First-principles data

HfO2 (space group Pca21), Sc on Hf's site next to interstitial H, charge 0, C1 symmetry, local vibrational mode: the highest of 3, mainly a stretch of O-H by r2SCAN meta-GGA => anharmonic fundamental wavenumber (along this mode alone) 3448 cm-1, anharmonic first-overtone wavenumber 6717 cm-1, anharmonic fundamental wavenumber (with D in place of H) 2542 cm-1, anharmonic H/D wavenumber ratio 1.357, anharmonic change of the wavenumber (from the harmonic one) -4.8 %
aluminum arsenide (AlAs), substitutional Te impurity at the As site neighboring a H interstitial, charge 0, C3v symmetry, local vibrational mode: the highest of 2, mainly a stretch of Al-H by r2SCAN meta-GGA (remark: the neighbours' giving way would lower it by roughly 3%) => anharmonic fundamental wavenumber (along this mode alone) 1505 cm-1, anharmonic first-overtone wavenumber 2966 cm-1, anharmonic fundamental wavenumber (with D in place of H) 1086 cm-1, anharmonic H/D wavenumber ratio 1.386, anharmonic change of the wavenumber (from the harmonic one) -3.2 %
CuAu-I ordered In0.5Ga0.5As, missing In atom neighboring a H interstitial, In and Ga in alternate (001) planes (the real alloy is mostly random), charge -1, Cs symmetry, local vibrational mode: the highest of 3, mainly a stretch of As-H by r2SCAN meta-GGA (remark: a nearby empty level may soften the modes too much) => anharmonic fundamental wavenumber (along this mode alone) 2057 cm-1, anharmonic first-overtone wavenumber 3999 cm-1, anharmonic fundamental wavenumber (with D in place of H) 1488 cm-1, anharmonic H/D wavenumber ratio 1.383, anharmonic change of the wavenumber (from the harmonic one) -5.1 %
BN (space group F-43m), S on N's site next to interstitial H, charge 0, C3v symmetry, local vibrational mode: the highest of 2, mainly a stretch of B-H by r2SCAN meta-GGA (remark: the neighbours' giving way would lower it by roughly 1%) => anharmonic fundamental wavenumber (along this mode alone) 2871 cm-1, anharmonic first-overtone wavenumber 5688 cm-1, anharmonic fundamental wavenumber (with D in place of H) 2092 cm-1, anharmonic H/D wavenumber ratio 1.372, anharmonic change of the wavenumber (from the harmonic one) -1.8 %
gallium phosphide (GaP), substitutional N impurity at the P site neighboring a H interstitial, charge 0, C3v symmetry, local vibrational mode: the highest of 4, mainly a stretch of N-H by r2SCAN meta-GGA (remark: the harmonic and anharmonic values are both rough) => anharmonic fundamental wavenumber (along this mode alone) 2459 cm-1, anharmonic first-overtone wavenumber 4470 cm-1, anharmonic fundamental wavenumber (with D in place of H) 1878 cm-1, anharmonic H/D wavenumber ratio 1.309, anharmonic change of the wavenumber (from the harmonic one) -13.5 %
HfZrO4 (space group Pc), W on Hf's site next to interstitial H, polar orthorhombic phase, Hf and Zr in alternate (001) planes, charge +1, C1 symmetry, local vibrational mode: the highest of 3, mainly a stretch of O-H by r2SCAN meta-GGA => anharmonic fundamental wavenumber (along this mode alone) 3376 cm-1, anharmonic first-overtone wavenumber 6556 cm-1, anharmonic fundamental wavenumber (with D in place of H) 2494 cm-1, anharmonic H/D wavenumber ratio 1.354, anharmonic change of the wavenumber (from the harmonic one) -5.2 %